At the RPBE//rev-vdW-DF2 level, scission of surface-bound COH into surface-bound OH and a carbon adatom on the Hf/N termination of HfN(100) (remark: not checked against measurements) shows a reaction energy (each species adsorbed separately) of -1.94 eV.
According to r²SCAN+rVV10, a Si dangling bond (backed by three Si, a centre of the Pb family) near the interface of Si(001)/SiO₂ system (0.9 Å into the Si from interface 1, total charge 0, reaction: Si• + H2 → Si-H + H) (remark: one path at one site in one model; the released atom ends up bonded, not free; the products have a lower arrangement; the same calculation in HSE06 missed its lab check) has a reverse barrier of 0.34 eV and a reaction energy (final less initial state) of 0.15 eV.
At the GGA-PBEsol level, the band of the C-H stretch of CH3 bonded to N (the 2nd highest in wavenumber of 3 such; one mode per cell) at the reacting site after the step SiMe3* → SiMe2* + Me* (earlier: SiMe3(NMe2) dissociates at its bond to NMe2) on pristine Ru(0001) (1.0 nm² supercell) (remark: not checked against measurements; the product may have lower forms) shows an infrared intensity (per cell, field normal to the surface) of 0.2 km/mol.
At the G0W0@ωB97X-D3(BJ)//ωB97X-D3(BJ) level, gaseous Ge(GeH3)Cl3 (name: trichloro(germyl)germane) shows a binding energy of occupied level 1 (counted from the highest, with levels of like energy grouped) of 10.8 eV, a binding energy of occupied level 2 (counted from the highest, with levels of like energy grouped) of 11.8 eV, a binding energy of occupied level 3 (counted from the highest, with levels of like energy grouped) of 12.4 eV, a binding energy of occupied level 4 (counted from the highest, with levels of like energy grouped) of 13.2 eV, a binding energy of occupied level 5 (counted from the highest, with levels of like energy grouped) of 13.5 eV and a binding energy of occupied level 6 (counted from the highest, with levels of like energy grouped) of 14.2 eV.
At the harmonic transition-state theory on rev-vdW-DF2 level, the surface reaction SiH₃N(CH₃)₂* → SiH₂N(CH₃)₂* + H* on silicon-terminated tetragonal MoSi₂(112) precovered with 2.4 (CH₃)₃CN/nm² (1.65 nm² surface supercell) (remark: this method missed its lab check on clean surfaces' barriers; may be too fast, as any rise to the separated fragments isn't counted) shows a log10 of the forward rate constant in s⁻¹ (200 °C) of -1.7, a log10 of the forward rate constant in s⁻¹ (300 °C) of 0.4, a log10 of the forward rate constant in s⁻¹ (400 °C) of 1.9 and a log10 of the reaction probability per collision from the gas (300 °C, if the layer doesn't block it) of -12.7.
According to r²SCAN with semicore states, an In atom (bonded to 5 O at 2.05 to 2.26 Å) in amorphous In-Ga-Zn oxide (In:Ga:Zn = 2:1:3) (defect-free, quenched sample 6) (remark: such values missed their lab check, which had only other elements; a learned potential made the glass) has a quadrupole coupling C_Q of ¹¹⁵In of -395 MHz.
According to r²SCAN on HSE06 geometries, an Ag atom occupying a Si lattice site in beta-Si₃N₄ (charge -1, spin 1, about Cs symmetry, nucleus: N with 2 Si at 1.69 Å and 1 Ag at 2.03 Å, 2.03 Å from the atom with the most spin) (remark: in a test radical the isotropic part was over 25% off the all-electron value) has an isotropic ¹⁴N hyperfine coupling a of 25.5 MHz and an axial ¹⁴N hyperfine coupling b (A∥ = a + 2b) of 6.86 MHz.
At the optB86b-vdW on r²SCAN geometries level, substitutional Mn in W in Pm3̄n (lowest-energy inequivalent site) shows a magnetic moment of Mn of 0.95 μB.
At the HSE06+D3(BJ) level, an O dangling bond (back-bonded to two Al atoms) with added H near the amorphous Al₂O₃/monolayer MoS₂ interface (z = 1.3 Å into amorphous Al₂O₃, with z = 0 at interface 1) (remark: one site in one model; the defect moves or rebonds away from this site; includes a wider rearrangement of the stack; its depth differs with its charge; a lower structure may be missing; not checked against measurements) shows a binding energy (positive if bound) relative to a free H atom (Fermi level at the VBM of monolayer MoS2) of 4.09 eV.
At the PBEsol on HSE06 geometries level, a Si dangling bond (backed by two Si and one Ge) (charge 0; spin moment 1 μB; 1.0 Å into the Si0.75Ge0.25 from the interface; nearest its centre are Si at 0.0 Å, Si at 2.3 Å and Si at 2.3 Å) in a stack of nitrided SiO₂ on Si₀.₇₅Ge₀.₂₅(110) coherently strained to Si (remark: atoms' shifts narrowly missed their lab check; one small model of the interface) shows an initial-state Si 2p binding-energy shift caused by the defect (one atom 0.0 Å from the defect's centre) of 0.10 eV, an initial-state Si 2p binding-energy shift caused by the defect (one atom 2.3 Å from the defect's centre, the lower in value of 2 sorts there) of -0.01 eV, an initial-state Si 2p binding-energy shift caused by the defect (one atom 2.3 Å from the defect's centre, the higher in value of 2 sorts there) of 0.05 eV, an initial-state Ge 2p binding-energy shift caused by the defect (one atom 2.4 Å from the defect's centre) of -0.02 eV, an initial-state O 1s binding-energy shift caused by the defect (one atom 3.2 Å from the defect's centre) of -0.02 eV and an initial-state O 1s binding-energy shift caused by the defect (one atom 3.4 Å from the defect's centre) of 0.01 eV.
According to r²SCAN, BP in F4̄3m (tensile axis ∥ [111], all other σij = 0) has a strain energy (at 1% tensile strain) of 1.6 meV/atom, a strain energy (at 2.5% tensile strain) of 9.4 meV/atom, a strain energy (at 5% tensile strain) of 35.6 meV/atom, a strain energy (at 7.5% tensile strain) of 76.0 meV/atom, a strain energy (at 10% tensile strain) of 127.8 meV/atom and a strain energy (at 12.5% tensile strain) of 187.7 meV/atom.
According to r²SCAN+rVV10, an α-In₂Se₃-structured Al₂Se₃ single layer (coherent switching, fixed cell) (remark: not checked against measurements) has a switching barrier of 144.93 meV per 5-atom cell.